Simulation summary

formula, space group, case, method, result
Li2MnCoAs2, P-4m2, +1.2% (001) biaxial strain, MACE-MPA-0 (machine-learned potential), volume 15 Å³/atom
ZnHgSSe, R3m, -, HSE06, calculated band gap 1.3 eV